We ran optB86b-vdW on monoclinic CuTe2F (P21/c) and found that its volume is 24 Å³ per atom.
Experimentally, Sn (I41/amd) has a cohesive energy of 3.122 eV per atom (sublimation enthalpy at 298 K). Experimentally, Sn (β (white), I41/amd) has a density of 7290 kg/m³, or 7.29 g/cm³ (293 K). When hexagonal diamond Sn (P63/mmc) (NSP calculation) is calculated with r2SCAN, the density is 5.57 g/cm³, the cohesive energy is 3.24 eV/atom and the states at Fermi level is 0.02 per eV per atom.
We ran r2SCAN on Zr3Nb2Ge3 (Cmcm) and found that its density is 7.53 g/cm³, its energy above competing phases is 22 meV/atom, its cohesive energy is 6.00 eV/atom and its states at Fermi level is 0.43 per eV per atom.
When SrZnGa2S5 (P212121) is calculated with r2SCAN, the formation energy is -1.2 eV per atom.
We ran r2SCAN on orthorhombic Cu3MoO3 (Cmmm) and found that its computed band gap is 0.0 eV.
When PtIn3 (Immm) is calculated with the RPA on formation and cohesion (on r2SCAN's orbitals) (remark: from fcc In), the formation energy by the RPA is -0.37 eV per atom.
When rhombohedral ScCr2As3 (R3m) is calculated with r2SCAN+rVV10, the largest atomic moment is 2.87 μB, the magnetisation is 0.00 T, the size of the spin polarisation at Fermi level is 0.00 % and the lead of parallel spins over the best other order is -54.4 meV per magnetic atom.
We ran r2SCAN on monoclinic Ag3RhHfO5 (Cc) and found that its formation energy is -1.4 eV per atom.